We ran r²SCAN+U on AgFeBr4 (#112) and found that its site magnetic moment (max.) is 3.89 Bohr magnetons, its μ0M is 0.00 T and its energy advantage of parallel spin alignment over the best alternative arrangement is -7 meV per magnetic atom.

When CrTiO3 (#5) is calculated with r²SCAN+U, the site magnetic moment (max.) is 2.42 Bohr magnetons, the μ0M is 0.00 T and the energy advantage of parallel spin alignment over the best alternative arrangement is -32.7 meV per magnetic atom.

We ran DFT-r2SCAN on NiFeTe2 (#164) and found that its site magnetic moment (max.) is 3.09 Bohr magnetons, its μ0M is 0.30 T, its unsigned degree of spin polarisation at EF is 23 % and its energy advantage of parallel spin alignment over the best alternative arrangement is 11 meV per magnetic atom.

When GdCrNbN4 (#38) is calculated with DFT-r2SCAN, the site magnetic moment (max.) is 6.87 Bohr magnetons, the μ0M is 0.76 T, the unsigned degree of spin polarisation at EF is 59 % and the energy advantage of parallel spin alignment over the best alternative arrangement is -18 meV per magnetic atom.

When Cr2SiO7 (#1) is calculated with r²SCAN+U (remark: the magnetic order is undecided), the site magnetic moment (max.) is 1.61 Bohr magnetons, the μ0M is 0.19 T and the energy advantage of parallel spin alignment over the best alternative arrangement is -0.2 meV per magnetic atom.

When BaCoO2 (#64) is calculated with DFT-r2SCAN, the site magnetic moment (max.) is 2.23 Bohr magnetons, the μ0M is 0.00 T and the energy advantage of parallel spin alignment over the best alternative arrangement is -79 meV per magnetic atom.

When 2H-AgFeO2 is calculated with r²SCAN+U, the site magnetic moment (max.) is 4.02 Bohr magnetons and the μ0M is 0.00 T.

We ran r²SCAN+U on LiMnFe2O4 (P1) and found that its site magnetic moment (max.) is 4.12 Bohr magnetons, its μ0M is 0.60 T and its energy advantage of parallel spin alignment over the best alternative arrangement is -103.2 meV per magnetic atom.